When V2CAs [P63/mmc] is calculated with r2SCAN meta-GGA, the formation energy is -0.62 eV/atom.
We ran r2SCAN meta-GGA on Sr6YCu3 [P-3m1] and found that its volume is 39.8 Å³/atom.
We ran r2SCAN meta-GGA on SbOF [P212121] and found that its density is 4.99 g/cm³ and its cohesive energy is 3.97 eV/atom.
When AuInCl4 (gold indium chloride) [P21/c] is calculated with r2SCAN meta-GGA, the volume is 28.0 Å³/atom.
When KNi2Ge2 [I4/mmm] is calculated with r2SCAN meta-GGA, the shear modulus is 9 GPa and the Young's modulus is 24 GPa.
When Li6Zn5O8 [P1] is calculated with HSE06 hybrid DFT, the calculated least direct gap is 3.74 eV.
When K2CuAuCl6 (potassium copper gold chloride) [P21/c] is calculated with r2SCAN+rVV10, the density is 3.66 g/cm³, the energy above competing phases is 8 meV/atom and the cohesive energy is 3.09 eV/atom.
We ran r2SCAN+rVV10 on β-Ag2Te [P21/c] and found that its density is 8.07 g/cm³ and its cohesive energy is 3.03 eV/atom. Measurements on it find a density of 8.4 g/cm³ (hessite, calculated from X-ray cell) and a cohesive energy of 2.82 eV per atom (heats of formation).
When TiNbTe4 [P2/m] is calculated with r2SCAN+rVV10, the density is 6.62 g/cm³, the energy above competing phases is 25 meV/atom, the cohesive energy is 4.28 eV/atom and the states at Fermi level is 0.59 per eV per atom.
We ran r2SCAN+rVV10 on PbU2O4Cl4 [C2/m] and found that its bulk modulus is 40 GPa.
We ran GGA-PBE on HfPH [P63/mmc] and found that its net magnetic moment is 0.00 μB/atom.
When KZn4Sb3 (potassium zinc antimonide) [P-6m2] is calculated with GGA-PBE, the density is 4.99 g/cm³, the energy above competing phases is 12 meV/atom, the cohesive energy is 1.83 eV/atom and the states at Fermi level is 0.06 per eV per atom.
We ran r2SCAN meta-GGA on beta-Y2Si2O7 [C2/m] and found that its formation energy is -3.50 eV/atom.
We ran r2SCAN meta-GGA on RbSi3As3 [Cmc21] (spin-restricted) and found that its shear modulus is 19 GPa and its Young's modulus is 47 GPa.
We ran an optimally tuned hybrid (PBE-based) on paraelectric SbSI [Pnma] and found that its tuned share of exact exchange at short range is 33.1 % and its spread of the Wannier function that it's tuned on is 2.84 Å².
We ran GGA-PBE on Rb2GeBr6 [Fm-3m] and found that its density is 3.81 g/cm³, its energy above competing phases is 41 meV/atom and its cohesive energy is 2.60 eV/atom.